## monoclinic HfO₂ in P2₁/c, indium-tantalum pair (In(Hf)–Ta(Hf)), charge state 0
r2SCAN results
Bader effective charge of an individual O atom at a distance of 1.2 Å from the defect center: -1.25 e
Bader effective charge of an individual O atom at a distance of 1.3 Å from the defect center: -1.24 e
Bader effective charge of an individual O atom at a distance of 2.4 Å from the defect center: -1.25 e
Bader charge on a single O atom at 2.6 Å from the defect centre, the lower of 2 distinct values there: -1.34 e
q_Bader(O) for one atom 2.6 Å from the defect center (higher of 2 distinct values at this distance): -1.28 e
Bader effective charge of an individual O atom at a distance of 2.7 Å from the defect center: -1.33 e